| crystal | symmetry | case | method | remark | result |
|---|---|---|---|---|---|
| BaNb2O6 | Pbam | Co on Nb's site | r2SCAN with HSE06 band edges | - | transition level above valence band (-1/-2) 1.70 eV; transition level below conduction band (-1/-2) 2.38 eV; transition level above valence band (-2/-3) 2.74 eV; transition level below conduction band (-2/-3) 1.34 eV |
| (110) Zn2P2S6 surface | #12 | outermost layer S, subsurface Zn, S, S and P | r2SCAN+rVV10 | - | outer atoms move out from slab middle (S) 0.01 Å |
| monoclinic NaSbS2 | - | Yb-for-Na substitution | HSE06 | - | transition level above valence band (+2/+1) 0.48 eV; transition level below conduction band (+2/+1) 1.09 eV |
| (001) Mn2Au5 surface | #12 | outermost layer a half-occupied layer of Au, subsurface Au, Mn, Au, Au and Mn | r2SCAN | - | moment within spheres of topmost atoms (Mn) 4.31 μB |
| (20-1) BiO2 surface | #15 | outermost layer a half-occupied layer of Bi, subsurface 2 O, from the bulk band edges | r2SCAN | - | ionization potential 6.02 eV |
| BexMn1−xSe (x = 0.75) | #216 | chemically disordered alloy | r2SCAN | - | energy of formation -0.89 eV per atom |
| (010) double perovskite Sr2HoRuO6 surface | - | outermost layer O, subsurface O and Sr, from the bulk band edges | r2SCAN | 4f levels left out | electron affinity 4.51 eV |
| Sr2YGaTe5 | Cmc21 | (010) surface, ending in half a plane of Te over Te, from the bulk band edges | HSE06 | - | ionization potential 5.98 eV |